[DD-PBE0 on HSE06 geometries] hafnium oxide (Pca21), W on the Hf site, charge +1, spin 1/2, about C1 symmetry, nucleus: Hf with 7 O at 2.03 to 2.26 Å, 3.47 Å from the atom with the most spin (remark: hardly checked against measurements for such a metal; the electron may be partly the host's own; the isotropic part lacks core polarization): A_iso(¹⁷⁷Hf) = 12.8 MHz, dipolar ¹⁷⁷Hf hyperfine coupling constant T (A∥ = a_iso + 2T) = 0.34 MHz
[BEEF-vdW on rev-vdW-DF2 geometries] bare (0001) surface of α-Al2O3, ordered monolayer of the thiol C7H8S (R-SH → RS* + H*, R = benzyl, H* on a surface anion), coverage 3.41 molecules nm⁻², 2 per surface cell (remark: not checked against measurements): energy of reaction per attached molecule starting from the unfunctionalised substrate and the gas (negative if downhill) = -1.59 eV
[r2SCAN+rVV10] polar orthorhombic (Pca21) ZrO2 with Ho on 6.25% of the cation sites and compensating vacancies on 1.56% of the O sites, stress-free, one quasi-random Zr30Ho2O63 cell, uniform polarization reversal through the tetragonal structure (remark: not checked against measurements): polarization reversal barrier = 31.0 meV per formula unit, energy difference between the reversed and initial states at fixed dopant positions = 13.9 meV per formula unit, ferroelectric polarization Ps along c, half of the total reversal 2P_s = 48.2 μC/cm²
[PBE0-D3(BJ)/SMD//B3LYP-D4] the aqueous oxidation of the Si-Ge bond of SiH2(OH)-GeH3 (a cluster model of SiGe) by H2O2 with F⁻, 3 further explicit waters, etchant at 1 mol/L, its parts already together, an alternative to the lowest path found, multistep oxidation (remark: this method missed its lab check; ωB97M-V's barriers for Ge and SiGe are far above those from measured etch rates): activation free energy at 25 °C (largest rise from the reactants or any earlier minimum) = 66.6 kJ/mol
[HSE06 ΔSCF on r2SCAN geometries] amorphous In-Zn oxide (In:Zn = 1:3), In atom (neighbours O at 2.05, 2.17, 2.19, 2.27 and 2.29 Å; nearest metal Zn at 2.96 Å; 3.04 Å from the defect) at interstitial H (charge +1; as a hydroxyl; nearest metals Zn at 2.3 Å, Zn at 2.5 Å, In at 2.8 Å, In at 2.8 Å and In at 3.0 Å) (remark: not checked against measurements; a learned potential made the glass; includes a lasting rearrangement of the glass; without the cell's charged background, about 0.2 eV higher per unit of positive charge): In 3d chemical shift in binding energy, referenced to the average of all In sites in the defect-free film = 0.36 eV
[r²SCAN] antipolar o-ZrO2 (Pbca) with 12.5% of cation sites occupied by Sc and 6.25% by W, zero stress, one Zr26Sc4W2O64 special quasirandom structure (SQS) (remark: not checked against measurements): relative energy (polar Pca2_1 phase = 0) = -2.3 meV per formula unit
[harmonic transition-state theory on RPBE//rev-vdW-DF2] *SiH3CH3 decomposition to *CH3 + *SiH3 over the Si-terminated (10-12) facet of NbSi2 already covered by 16.3 F adatoms per nm², A = 1.53 nm² (remark: the surface itself rearranges; the layer rearranges into a higher form than its reference, and a lower one may exist; the layer has a lower arrangement that the search missed; may include a further rebuilding of the surface; a lower path, on which other bonds change too, may exist): common logarithm of the rate constant of the back reaction in s⁻¹ per site, at 300 °C and unit coverages = -17.5
[r²SCAN] InGaZnO4 in a low-density amorphous state at 5.24 g/cm³, O atom (bonded to 1 In, 1 Ga and 1 Zn; 3.34 Å from the defect) at interstitial H (charge -1; as a hydroxyl; nearest metals Zn at 2.6 Å, In at 2.7 Å, Ga at 3.4 Å, Ga at 3.5 Å and Zn at 3.6 Å) (remark: such values missed their lab check; a learned potential made the glass; metals trap two of the electrons, and in HSE06 such forms are almost never as stable as charge +1; includes a lasting rearrangement of the glass): ¹⁷O QCC (C_Q) = 3.85 MHz, EFG asymmetry parameter η = 0.48
[PBEsol] bare Ir(111), band of the antisymmetric Ru-O stretch of O bonded to Ir and Ru (one mode per cell) at the reacting site after the step RuO4 → RuO3* + O*, 1.0 nm² cell (remark: the product may have lower forms): avg. bond length (stretching bonds) = 1.809 Å
[PBEsol] Ti diffusion along the Σ7 (21-30)[0001] symmetric tilt grain boundary in hcp Ru (remark: the same calculation in r2SCAN missed its lab check): sum of migration energy along [4-510] and any defect formation energy = 4.10 eV
[PBEsol on rescaled r2SCAN geometries] excess carbon atom in a-Ir45Ta55, in one cell, at the highest saddle of the easiest endless path, with nearby atoms Ta 2.05, Ir 2.06, Ta 2.08, Ta 2.16 Å away, without zero-point energy (remark: not checked against measurements; for H in metallic glasses such barriers are mostly above the measured ones; a learned potential made the glass): activation energy of permeation per atom, from diamond = 1.50 eV, diffusion activation energy ED = 3.32 eV
[CCSD(T)//ωB97X-D3(BJ)] gas-phase fragmentation of C2F5CH=CH2 into CH2CHCF2CF2 and atomic fluorine, parent molecule: 3,3,4,4,4-pentafluoro-1-butene (remark: not checked against measurements): bond dissociation energy (BDE) at 0 K = 5.39 eV
[PBEsol] α-Ga2O3 (R-3c), interstitial Al, charge +3: smallest eigenvalue of the on-site force-constant matrix of Al = 18.3 eV/Å², middle eigenvalue of the on-site force-constant matrix of Al = 18.3 eV/Å², on-site spring constant k_max of aluminum in the direction of greatest stiffness = 31.2 eV/Å²
[r²SCAN] H atom in an interstitial position near the boundary between orthorhombic Hf0.5Zr0.5O2(100) and amorphous Al2O3, 0.2 Å into the orthorhombic Hf0.5Zr0.5O2 from interface 2, bonded to 1 O at charge +1, bonded to 1 Al at charge -1, Fermi level at the VBM of orthorhombic Hf0.5Zr0.5O2, against H2 molecules (remark: one site in one model; the H stays a proton, with its electrons on the stack's own atoms; not checked against measurements): formation energy, charge state 0 = 2.09 eV
[r2SCAN on HSE06 geometries] sinoite (disilicon dinitride oxide), complex formed by B on the Si site and B on the Si site, charge -1, spin 1/2, about C1 symmetry, nucleus: Si with 1 O at 1.62 Å and 3 N at 1.71 to 1.79 Å, 1.79 Å from the atom with the most spin: Voronoi atomic spin population ρ = 0.002 electrons
[r2SCAN+rVV10] α-cristobalite SiO2(101) with 2.4 OSiMe3 and 2.4 OH per nm², C atom (in a molecule with no bond to the surface; bonded to 3 H and C; one of 8 alike) of intact adsorbed Hf(NEt2)4, coverage 0.61 per nm² (remark: one of several forms of this termination): length of the C–H bond = 1.09 Å, C-C bond distance = 1.52 Å, Δz above the uppermost heavy atom of the adsorbate-free surface = 3.1 Å
[rev-vdW-DF2//r2SCAN+rVV10] GaN(0001) with H background coverage around the reaction site, reaction N2H4(g) + Cl* → N2H3* + HCl(g) (exchange with a surface group; the molecule's H atom bonds to the surface group's Cl atom, and the rest of the molecule stays on the surface) at a surface Ga atom, H coverage of 3/4 monolayer, adjacent Ga-H group, surface supercell of 1.05 nm² (remark: not checked against measurements; the barrier may be largely the molecule's release from another site; the products lie above the transition state; the saddle covers only part of the step): activation barrier relative to the adsorbed state = 0.30 eV, ETS relative to separated reactants = -1.63 eV, overall reaction barrier, maximum energy rise from any state to a subsequent state, including product desorption = 2.12 eV
[HSE06 on r2SCAN geometries] amorphous In-Ga-Zn oxide (In:Ga:Zn = 2:3:1), O atom (neighbours Ga at 1.86 Å (which has 4 O), Ga at 1.95 Å (5 O), In at 2.16 Å (4 O); 3.64 Å from the defect) at interstitial H (charge -1; as H on metal; nearest metals In at 1.7 Å, Zn at 2.7 Å, Zn at 2.9 Å, Ga at 3.3 Å and Ga at 3.8 Å) (remark: such values missed their lab check; a learned potential made the glass; usually not the lowest form at this charge; includes a lasting rearrangement of the glass): ¹⁷O QCC (C_Q) = 6.54 MHz, EFG asymmetry parameter η = 0.38
[LAK on r2SCAN geometries] Ga-Zn-O in the amorphous phase (Ga:Zn at. ratio 2:1), O atom (bonded to 2 Ga and 1 Zn; 3.03 Å from the defect) at an O vacancy with one H 2.3 Å away (charge -1; as H on metal; the missing O was bonded to 2 Ga and 1 Zn; the metals nearest to the vacant site are Zn at 1.2 Å, Ga at 1.7 Å, Ga at 2.5 Å, Ga at 3.0 Å and Ga at 3.1 Å) (remark: such values missed their lab check; a learned potential made the glass; metals trap two of the electrons): ¹⁷O QCC (C_Q) = 5.17 MHz
[optB88-vdW//rev-vdW-DF2] Si3H8* → SiH3SiHSiH3* + H* on NiSi(111) (Ni/Si-terminated) with 1.3 nm⁻² of preadsorbed N,N'-diisopropylacetamidinate, 1.54 nm² cell, iPr-amd: N,N'-diisopropylacetamidinate (remark: not checked against measurements; an adsorbed state may be short-lived; only a state on top of the layer, and a chemisorbed one may have been missed; it may split as it lands): reaction energy E_rxn, non-interacting separate adsorbates = -1.10 eV
[HSE06] H_i in the interfacial region of Si2N2O on Si(001), on the a-Si2N2O side, 0.4 Å from interface 2, bonds to N: 1 at charge +1, 1 at charge -1 (remark: one site in one model; shallow levels aren't counted): Fermi-level-independent charge state within the band gap of Si = 1 e
[RPBE on r2SCAN geometries] TiTaN2 (I41/amd), vanadium on the Ta site, chemically ordered alloy: magnetic moment on the V atom = 0.83 μ_B
[r2SCAN+rVV10] bare Pt(111), surface Pt atom (bonded to 9 Pt, and to C of the adsorbate; 0.2 Å above the adsorbate-free surface's top heavy atom; one of 2 alike) beside the adsorbed product of the step Et* → CH2=CH2* + H* (earlier: Et is adsorbed alone), coverage 0.94 per nm² (remark: the program warned about the relaxation's electronic state; the product may have lower forms): d_min(Pt–Pt) = 2.71 Å, maximum Pt–Pt bond length = 2.89 Å, Pt(surface)-C(adsorbate) bond distance = 2.09 Å
[LDA + Landauer transport] Ni at the Σ9 (114)[1-10] symmetric tilt grain boundary in fcc Rh, substituting for Rh, 0.82 solute atoms per nm² (remark: the same calculation in r2SCAN missed its lab check on pure metals' clean boundaries; what a magnetic solute adds depends strongly on the functional; the functionals differ on the solute's moment; may not be converged; its magnetic state is unsure): AR_↑ = 0.835 fΩ m², spin-down specific resistance = 0.835 fΩ m²
[PBE0-D3(BJ)//ωB97X-D3(BJ)] gas-phase dissociative electron attachment e⁻ + MnCp(CO)2(OH2) → Mn(CO)2(OH2)⁻ (as loosely held pieces) + Cp (remark: not checked against measurements; the double hybrid and the other functionals disagree; a ground state's spin is unsure): 0 K thermochemical threshold energy = 2.65 eV
[r²SCAN] amorphous In-Ga oxide (In:Ga = 2:1), In atom (bonded to 5 O; to 6 O without the defect; 2.41 Å from the defect) at an O vacancy (charge 0; the missing O was bonded to 4 In; nearest metals In at 1.8 Å, In at 1.9 Å, In at 2.4 Å, In at 2.5 Å and Ga at 3.5 Å) (remark: such values missed their lab check, which had only other elements; a learned potential made the glass; the sign means little, as η is near 1): ¹¹⁵In C_Q = -264 MHz, EFG asymmetry parameter η = 0.99
[HSE06 ΔSCF on r2SCAN geometries] zinc-blende InP (F-43m), Bi on In's site, charge 0, atom: In with 4 P at 2.54 to 2.56 Å, 4.2 Å from the defect (remark: such values missed their lab check, which had only other elements; one k-point can split like atoms by about 0.3 eV): In 3d core-level shift relative to the perfect crystal = -0.02 eV
[r2SCAN+rVV10] Br/Ge(100)-(2×1) with Br-Ge-Ge-Br dimers, etch step (*Ge)2(*GeBr)GeBr + HF(g) → (*Ge)2(*GeBr)GeF + HBr(g) (HF replacing Br), in-plane cell area of 1.28 nm² (remark: its k-points omit Γ, so the gap may be too wide): vacuum-aligned HOMO level of the starting slab = -6.04 eV, slab LUMO energy vs. vacuum before the reaction step = -4.78 eV, E_HOMO of the reacted slab (E_vac = 0, any gas product removed) = -6.15 eV
[ωB97M-V/SMD//B3LYP-D4] aqueous cleavage of the Si-Si bond of Si(OH)-Si at a corner of a ten-atom cage cut from silicon and capped with H, as on a (111) face (a cluster model of silicon) by F⁻ with NH4⁺, associative mechanism, 3 additional explicit waters, preformed etchant complex at 1 mol/L (remark: this method missed its lab check; no saddle was found, so a constrained structure stands in for it): E_elec of the Si–Si cleavage transition state TS2 relative to the sum of the isolated reactant energies = -5.3 kJ/mol
[binary-encounter-Bethe (BEB) theory on Hartree-Fock orbitals with an ωB97M-V threshold] gaseous PH(NHMe)2, name: bis(methylamino)phosphine (remark: this method missed its lab check): maximum total electron-impact ionization cross section = 14.1 Å²
[PBEsol on HSE06 geometries] cubic diamond (carbon), complex formed by substitutional Sn and substitutional Be, charge +1, spin 1/2, about Cs symmetry, nucleus: C with 3 C at 1.50 to 1.52 Å and 1 Sn at 2.00 Å, with the most spin, mean of 2 alike: ¹³C isotropic hyperfine parameter a_iso = 16.3 MHz, anisotropic ¹³C HFC A_aniso (A∥ = A_iso + 2A_aniso) = 17.2 MHz, Voronoi atomic spin population ρ = 0.142 electrons
[RPBE//r2SCAN+rVV10] β-ZrF4(100) with one added ZrF4 unit, ligand transfer F* + NbCl5 → Cl* + NbFCl4, which hands Cl to the added Zr atom (originally bonded to 6 F), 1.54 nm² cell (remark: r2SCAN+rVV10 missed its lab check on barriers; a higher saddle may lie on the way; a lower path may exist): activation barrier relative to the adsorbed state = -0.75 eV, transition state energy with respect to the separated reactants = 0.37 eV, energy barrier of the back reaction from the adsorbed products = 0.08 eV, overall activation energy with desorption included, taken as the largest climb from any state to a later one = 1.12 eV